With GFN1-xTB (tight binding), we obtain for Al5InPAs5 in Cm a modulus of rigidity (Hill average) of 23.97 GPa, an aggregate Young's modulus Y (VRH) of 63.68 GPa, a Poisson's ratio from the Hill-averaged bulk and shear moduli of 0.328, a calculated Vickers hardness (empirical relation) of 3.620 GPa, a longitudinal sound velocity v_l (polycrystalline) of 4.795 km s⁻¹ and an aggregate shear-wave velocity V_S of 2.425 km s⁻¹.
Calculations on Zn3Cd2Se2Te3 in R3m with PBE yield a modulus of rigidity (Hill average) of 18.51 GPa, an aggregate Young's modulus Y (VRH) of 48.55 GPa, an elastic tensor component C11 of 70.32 GPa, an elastic tensor component C12 of 29.63 GPa and an elastic tensor component C13 of 26.63 GPa.
With EAM (force field), we obtain for TaMoCo6 intermetallic in P4/mmm a modulus of rigidity (Hill average) of 55.32 GPa, an aggregate Young's modulus Y (VRH) of 150.8 GPa, an elastic tensor component C11 of 301.9 GPa, an elastic tensor component C12 of 75.73 GPa, an elastic tensor component C13 of 171.1 GPa and an elastic tensor component C33 of 216.1 GPa.
With SevenNet-0 (machine-learned potential), we obtain for the gallium lutetium oxide GaLuO3 in R-3 a modulus of rigidity (Hill average) of 63.10 GPa, an aggregate Young's modulus Y (VRH) of 169.2 GPa, an elastic tensor component C11 of 286.9 GPa, an elastic tensor component C12 of 155.1 GPa, an elastic tensor component C13 of 116.2 GPa and an elastic tensor component C33 of 253.8 GPa.